First-principles data

HSE06-D3(BJ) on r2SCAN+rVV10 geometries predicts that a single O atom on a freestanding 1H-MoS2 monolayer with one S vacancy in the top surface (arriving from the lower side, at its landing site) has a calculated electronic bandgap at the Gamma point (periodic sheet, 80 atoms) of 1.70 eV.